Computed values

Compound, Case, Theory, Remark, Result
"OH-covered SiO2 (0001) surface (α-quartz model) with 9.7 silanediol-type hydroxyls per nm², counted as OH", "etch step (*O)2Si(OH)2 + HF(g) + H2O(g) → (*O)2SiF(OH) + H2O(g) + H2O(g) (HF replacing OH, with H2O as the proton's relay), 1.44 nm² supercell", r2SCAN+rVV10, -, bond length of the newly formed Si–F bond in the product state 1.59 Å
4H-CSi, "substitutional Ni on the C site, 4H phase, k-type C position, uncharged, defect conc. 1E20/cm3", PBEsol (partly with r2SCAN force constants) + T-matrix and Boltzmann transport, "the same calculation in r2SCAN missed its lab check; from a small supercell, whose images affect the defect strongly", average mass-only phonon-defect scattering rate at 2 THz 0.26 ns⁻¹; average mass-only phonon-defect scattering rate at 3 THz 1.6 ns⁻¹; average mass-only phonon-defect scattering rate at 4 THz 6.9 ns⁻¹; average mass-only phonon-defect scattering rate at 6 THz 100 ns⁻¹; average mass-only phonon-defect scattering rate at 8 THz 93 ns⁻¹; average mass-only phonon-defect scattering rate at 12 THz 50 ns⁻¹
rutile TiO2, "(100) epilayer at 50% of the lattice-matching strain for MoO2, SG C2", DFT (PBEsol), not checked against measurements; its symmetry isn't settled, "strain-induced energy change ΔE from the zero-stress state 35.9 meV per formula unit; avg. in-plane stress (tensile +, compressive −) -4.3 GPa; imposed in-plane lattice strain via the basal cell edge (+ = tensile) 2.75 %; in-plane misfit strain from the c lattice constant (tensile positive) -2.82 %"
gas-phase dissociation NiPr⁺ (rearranged) → CH3CHN + CH3⁺, parent molecule: isopropylnitrene, ωB97M-V//ωB97X-D3(BJ), not checked against measurements, dissociation energy at 0 K 4.21 eV